Computed values

CsLi₂Sb (space group Fm-3m) / DFT (PBEsol) (remark: doubtful) / static permittivity 36
KInCl₃ (space group R3), (0001)-plane biaxial strain: -0.5% / DFT (r2SCAN) / static permittivity 9
chalcopyrite magnesium germanium phosphide, [001] axis strained uniaxially by +2.4% / DFT (r2SCAN) / static permittivity 11
RbCsAg₂Au₂P₂ (space group C2) / r2SCAN+D3(BJ)-ATM (remark: doubtful) / static permittivity 13
BaSr₂CaSe₄ (space group Cmmm), (010)-plane biaxial strain: -0.75% / DFT (PBEsol) / static permittivity 12
Cs₃RhF₆ (space group R-3) / DFT (r2SCAN) / static permittivity 7
Bi3O4Cl (space group P4/mmm), on the lattice of Bi3O4Br / DFT (r2SCAN) / static permittivity 51
RbKLiAs (space group P2₁/m) / DFT (PBEsol) (remark: doubtful) / static permittivity 13
Li₂AgSbS₄ (space group I-42m), at the lattice parameters of Li₂AgAsS₄ / DFT (r2SCAN) / static permittivity 8
Mg₂Zn₂STe₃ (space group Pmm2), [100] axis strained uniaxially by +3% / DFT (PBEsol) (remark: doubtful) / static permittivity 10
Sr₂Sc₂O₂S₃ (space group C2/m) / DFT (r2SCAN) / static permittivity 15
BaPtAs₂O₈ (space group C2/m) / DFT (PBEsol) / static permittivity 13